Calculated properties

NiV$_6$Ge in No. 200 was studied in r²SCAN, where its elastic constant C$_{11}$ equals 358 GPa, its elastic constant C$_{12}$ equals 121 GPa and its elastic constant C$_{44}$ equals 85.6 GPa.